With rev-vdW-DF2, we obtain for solid Cr(C17H23)2 (C17H23 has SMILES CC(C)(C)c1c[c-](C(C)(C)C)c2ccccc12) (molecular solid, space group: P21/c, formula units per primitive cell: 4) an average chromium–carbon bond length of 2.205 Å, a nearest C–H distance between neighboring molecules of 2.59 Å, a shortest intermolecular d(H···H) of 2.13 Å and a shortest intermolecular d(C···C) of 3.56 Å.